Calculated properties

1. InGaZnO4 (R3m) with Re on 11.1% of the Ga sites (1.4×10²¹ cm⁻³), crystal with Ga and Zn in separate layers, periodic array of neutral dopants, at the undoped r2SCAN lattice, site symmetry m, no spin-orbit coupling: r2SCAN meta-GGA (remark: not checked against measurements; another form is close in energy, and other methods may prefer it) band center of the minority-spin Re d impurity band in the conduction band relative to E_VBM 4.07 eV, bottom of the minority-spin Re d level in the conduction band above the valence band edge 3.62 eV, upper band edge of the Re d level (minority spin) in the CB above the VB edge 4.45 eV, electron filling of the minority-spin rhenium d level within the conduction band 0.0 %, Re weight of the minority-spin Re d level in the CB 66 %